Crystal & Space group & Case & Functional & Remark & Result \\
\hline
non-crystalline In–Ga–Zn oxide with [In]:[Ga]:[Zn] = 10:1:1 & - & O atom (bonded to 4 In at 2.17 to 2.27 Å), quenched structure 4, no defects & LAK on r²SCAN geometries & such values missed their lab check; a learned potential made the glass & NQCC C_Q for ¹⁷O 2.88 MHz \\
beta-Ga2O3 & C2/m & As on O's site, on the O site with 4 Ga neighbours at a mean 2.01 Å, net spin 0 μB at charge +5 and 1 μB at charge +4 & HISS & it has rearranged away from the named sites; the same atoms are lower as another defect; one charge is never the lowest (negative U); an unsure charge correction; from an extrapolated curve; such values missed their lab check & lattice relaxation energy in charge state +4, starting from the relaxed structure of charge state +5 1.97 eV; Huang–Rhys factor in charge state +4, starting from the geometry of charge state +5 57 \\
SiI$_2$CH$_3$* → CH$_3$* + SiI$_2$* on Si-terminated PtSi(011) (lattice parameters b < a < c) & - & - & harmonic transition-state theory on optB88-vdW//rev-vdW-DF2 & the same calculation in rev-vdW-DF2 missed its lab check on barriers & log10 of the rate constant of the forward reaction in s⁻¹ at 200 °C -1.6; log10 of the rate constant of the forward reaction in s⁻¹ at 300 °C 1.0; log10 of the rate constant of the forward reaction in s⁻¹ at 400 °C 2.8; common logarithm of the rate constant of the back reaction in s⁻¹ per site, at 300 °C and unit coverages -1.9 \\
Sr$_2$TiO$_4$ in the Ruddlesden-Popper structure with potassium on strontium sites and tantalum on titanium sites (1 K and 1 Ta in 4 formula units) & - & lowest arrangement found, stress-free, space group Pmm2, the ideal Ruddlesden-Popper cell's axes a ≤ b, single domain at 0 K and fixed strain & r²SCAN+rVV10 with PBEsol's Born charges and ε∞ & this method missed its lab check & minimum eigenvalue of the total (electronic + ionic) dielectric tensor 16.6; second-largest eigenvalue of the total (electronic + ionic) dielectric tensor 79.3; highest principal value of the static permittivity tensor 81.4 \\
Co(0001) with adsorbed Co(CO)$_3$ & - & - & rev-vdW-DF2 & a ligand is bound by another atom than usual & q$_{ads}$ (Bader) -1.05 e; change in work function due to adsorption of one adsorbate per 0.85 nm² 0.43 eV; highest harmonic wavenumber of the adsorbate 1790 cm^-1 \\
gas-phase dissociative ionization e⁻ + Nb(NEt2)2 → Nb(NEt2) + NEt2⁺ (rearranged) + 2 e⁻ & - & - & r²SCAN-D4//ωB97X-D3(BJ) & not checked against measurements & thermodynamic threshold energy at 0 K 8.72 eV \\
reaction Rh(C2H4)2(Cp)* → Rh(C2H4)(Cp)* + C2H4* on Rh(111) precovered with 10.2 O per nm² & - & lateral cell area: 1.57 nm² & r²SCAN+rVV10//rev-vdW-DF2 & the same calculation in rev-vdW-DF2 missed its lab check on clean surfaces' barriers; includes a transfer of charge that depends on the cell, and is probably overstated; the slab's lower magnetic state isn't used & intrinsic activation energy of the surface step, from the adsorbed reactant 0.46 eV \\
c-BN & - & carbon dopant on a boron site, charge state q = 0, spin S = 1/2, defect density 1×10²⁰ cm⁻³ & HSE06 (partly with r²SCAN force constants) + T-matrix and Boltzmann transport & the same calculation in r2SCAN missed its lab check; leaves out scattering by the defect's spin or reorientation & lattice thermal conductivity at 300 K with a boundary scattering length of 20 nm 62.7 W/m·K; lattice thermal conductivity at 300 K with a boundary scattering length of 100 nm 176 W/m·K; lattice thermal conductivity at 300 K with a boundary scattering length of 1000 nm 393 W/m·K \\